| crystal | space group | system | theory | remark | result |
|---|---|---|---|---|---|
| SrMgPd | - | thin film exposing the (100) face, around 8 angstroms thick, outermost palladium swapped out for gold | HISS | - | WF 3.6 eV |
| Ba2AgSi | - | (11-20) film, about 9 Å thick (on the ordered crystal's own axes), with Zn for the outermost Ag | r2SCAN | - | WF 2.5 eV |
| Al2BAs3 | I-4m2 | neutral As-on-B antisite, 30-atom cell, from the pure elements | LDA | doubtful: it includes the strain energy of another functional's geometry | ΔE<sub>f</sub> -0.5 eV |
| orthorhombic Rh<sub>5</sub>Al | Cmmm | substitutional In on the Al site, 1 in every 6 substituted | HSE06 | - | density of states within about 0.4 eV of the Fermi energy 0.746 states/eV per atom |
| tetragonal Mg<sub>5</sub>Y (1 0 1) | P4/mmm | 16.7 Å thin film | PBEsol | - | calculated E<sub>gap</sub> 0.0 eV |
| pyrochlore Mn<sub>2</sub>Sb<sub>2</sub>O<sub>7</sub> | - | - | PBEsol | not the ground state; doubtful: the moment doesn't fit the electron count, so bands are partly filled on this k-mesh | density of states within about 0.4 eV of the Fermi energy 0.161 states/eV per atom; spin polarization near the Fermi level 90.11 %; highest spin magnetic moment among all atomic sites 4.365 μB |
| NbWMo2 | F-43m | - | PBEsol | - | elastic stiffness coefficient c<sub>44</sub> 97.29 GPa; isotropic Poisson ratio (VRH) 0.309; isotropic aggregate V<sub>P</sub> 5.857 km/s; S-wave velocity of the polycrystalline material 3.078 km/s; θ<sub>D</sub> from elastic constants 407.6 K |
| cubic CaPt<sub>4</sub>Ag | F-43m | substitutional In on the Ag site, 1 in every 8 substituted | r²SCAN+SOC | doubtful | density of states within about 0.4 eV of the Fermi energy 0.500 states/eV per atom |
| Ta5In | C2/m | Mo substituting for Ta (site 1 of 3), 1 in 20 | r2SCAN | - | lattice parameter a 4.665 Å; b 13.74 Å; c lattice constant 3.434 Å; ⟨d<sub>NN</sub>⟩ (dopant site, 8-fold coordination) 2.820 Å; volume change per atom -0.687 % |
| HfCrAlC | P-6m2 | - | r2SCAN | - | density of states within about 0.4 eV of the Fermi energy 0.355 states/eV per atom; spin polarization near the Fermi level 12.66 %; highest spin magnetic moment among all atomic sites 1.950 μB |
| trigonal MgIn<sub>6</sub>Sn<sub>2</sub> (0001) | P-3m1 | 9.9 Å thin film | LDA | doubtful | density of states within about 0.2 eV of the Fermi energy 0.607 states/eV per atom |
| ZrTiSn | P-62m | (10-10) surface, 6.4 Å film | PBEsol | - | calculated E<sub>gap</sub> 0.0 eV |